Compound  Symmetry  Method  Calculated band gap [eV]  observed
Sn4P3  R-3m, No. 166  PBEsol  0.00  -
Mg2TiO3  P-3m1, No. 164  r2SCAN  0.00  -
BaNiO3  P6_3cm, No. 185  HSE06  3.39  -
InGe2P  Cm, No. 8  DD-r2SCANH with spin-orbit coupling  0.97  -
Ag2BeSiSe4  Pmn21  HSE06  1.85  -
La2IrO6  P2_1/c, No. 14  r2SCAN  0.85  -
MgZnS2  Pmc21  HSE06  3.83  -
chalcopyrite MgSiP2  -  GW (G₀W₀@r2SCAN)  2.34  band gap = 2.03 eV (chalcopyrite)
HfTaC  P3m1, No. 156  r2SCAN  0.00  -
LaHfTaO6  P312, No. 149  r2SCANh  5.75  -
Ga3VO7  R3m  HSE06  5.00  -
SnGeO4  Cmmm  HSE06  3.06  -